- AgInW2O8 [P2/c]: r2SCAN shifted to the HSE06 gap refractive index at 589 nm (along b) 2.22, refractive index at 589 nm (at 22° from c) 2.27, refractive index at 589 nm (at 23° from a) 2.38
- Y5CoTe4 [I4/m]: r2SCAN+rVV10 shifted to the HSE06 gap refractive index at 589 nm (across c) 3.50, refractive index at 589 nm (along c) 3.32
- Tl2ErBr5 [C2/c]: r2SCAN+rVV10 shifted to the HSE06 gap refractive index at 589 nm (nearly perpendicular to the bc plane) 2.11, refractive index at 589 nm (at 5° from c) 2.14, refractive index at 589 nm (along b) 2.15
- Cs2HfBi2 [Ibam]: r2SCAN+rVV10 shifted to the HSE06 gap refractive index at 589 nm (along a) 2.62, refractive index at 589 nm (along b) 2.70, refractive index at 589 nm (along c) 3.35
- MgGaAlTe2Se2 [P1]: r2SCAN+rVV10 shifted to the HSE06 gap refractive index at 589 nm (at 10° from a) 2.72, refractive index at 589 nm (perpendicular to the ac plane) 2.74, refractive index at 589 nm (at 35° from c) 2.82
- CmWN3 [Ama2]: r2SCAN shifted to the HSE06 gap refractive index at 589 nm (along a) 2.94, refractive index at 589 nm (along b) 2.79, refractive index at 589 nm (along c) 2.94
- La3PO3 [C2/m]: r2SCAN shifted to the HSE06 gap refractive index at 589 nm (at 6° from a) 2.64, refractive index at 589 nm (nearly perpendicular to the ab plane) 2.76, refractive index at 589 nm (along b) 3.70
- FrYS2 [P6_3/mmc]: r2SCAN+rVV10 shifted to the HSE06 gap refractive index at 589 nm (across c) 2.33, refractive index at 589 nm (along c) 2.29
- La(HSO4)3 [P6_3]: r2SCAN shifted to the HSE06 gap refractive index at 589 nm (across c) 1.57, refractive index at 589 nm (along c) 1.58
- OsTe2Cl12 [P-1]: r2SCAN+rVV10 shifted to the HSE06 gap refractive index at 589 nm (perpendicular to the ab plane) 2.20, refractive index at 589 nm (at 9° from b) 2.32, refractive index at 589 nm (at 35° from a) 2.46
- FeC6N2H4Br2 [Pmc2_1]: r2SCAN+rVV10 shifted to the HSE06 gap refractive index at 589 nm (along a) 1.77, refractive index at 589 nm (along b) 2.16, refractive index at 589 nm (along c) 2.51
- CaBi2O(BO3)2 [Pnma]: r2SCAN shifted to the HSE06 gap+SOC refractive index at 589 nm (along a) 2.24, refractive index at 589 nm (along b) 2.10, refractive index at 589 nm (along c) 2.17
- palladium(IV) fluoride (PdF4) [Fdd2]: r2SCAN shifted to the HSE06 gap refractive index at 589 nm (along a) 2.15, refractive index at 589 nm (along b) 2.14, refractive index at 589 nm (along c) 2.01
- C18H20N4O8 [P-1]: r2SCAN+rVV10 shifted to the HSE06 gap refractive index at 589 nm (at 35° from b) 1.52, refractive index at 589 nm (at 36° from a) 1.89, refractive index at 589 nm (at 45° from c) 1.97
- C12H12BiI3N2 [P-1]: r2SCAN+rVV10 shifted to the HSE06 gap refractive index at 589 nm (at 42° from a) 1.99, refractive index at 589 nm (at 15° from c) 2.06, refractive index at 589 nm (at 48° from a) 2.23
- Rb2CuAuF6 [I4/mmm]: r2SCAN shifted to the HSE06 gap refractive index at 589 nm (across c) 2.41, refractive index at 589 nm (along c) 1.68
- copper cobaltite (CuCo2O4) [I4_1/amd]: r2SCAN+U shifted to the HSE06 gap refractive index at 589 nm (across c) 2.65, refractive index at 589 nm (along c) 2.60
- NH4AlBr4 [I4_1/a]: r2SCAN+rVV10 shifted to the HSE06 gap refractive index at 589 nm (across c) 1.75, refractive index at 589 nm (along c) 1.73
- SrLaTi2O6 [Pc]: r2SCAN+U shifted to the HSE06 gap refractive index at 589 nm (perpendicular to the ab plane) 0.52, refractive index at 589 nm (along b) 1.40, refractive index at 589 nm (along a) 1.44
- Fr2PdI2Cl4 [I4/mmm]: r2SCAN+rVV10 shifted to the HSE06 gap refractive index at 589 nm (across c) 2.19, refractive index at 589 nm (along c) 3.66
- CsICl6 [C2/c]: r2SCAN+rVV10 shifted to the HSE06 gap refractive index at 589 nm (along b) 2.42, refractive index at 589 nm (at 36° from c) 2.44, refractive index at 589 nm (at 48° from a) 2.46
- Cs3Sc(AsO4)2 [P-3m1]: r2SCAN shifted to the HSE06 gap refractive index at 589 nm (across c) 1.77, refractive index at 589 nm (along c) 1.74
- RbSrVF6 [Imma]: r2SCAN+U shifted to the HSE06 gap refractive index at 589 nm (along a) 1.44, refractive index at 589 nm (along b) 1.48, refractive index at 589 nm (along c) 1.48
- ZnAl2Te2Se2 [P1]: r2SCAN+rVV10 shifted to the HSE06 gap refractive index at 589 nm (at 9° from a) 2.74, refractive index at 589 nm (at 37° from b) 2.76, refractive index at 589 nm (at 32° from c) 2.81